r²SCAN+U run on Ta2VO6 (C2/m), temperature: 300 K finished: lattice thermal conductivity along the a axis within a single 100 nm grain = 3.1 W m⁻¹ K⁻¹, single-grain lattice thermal conductivity κl (b axis, 100 nm grain) = 5.4 W m⁻¹ K⁻¹, lattice thermal conductivity κL of an individual 100 nm crystallite along the c axis = 2.5 W m⁻¹ K⁻¹